First-principles data

| Crystal | Symmetry | Functional | Remark | top zone-centre optical mode [1/cm] |
|---|---|---|---|---|
| Y2BaSe3 | P-3m1 | MACE-MPA-0 (machine-learned potential) | without LO-TO splitting | 175 |
| Sc3RhNi2 | P4/mmm | DFT (r2SCAN) | without LO-TO splitting | 290 |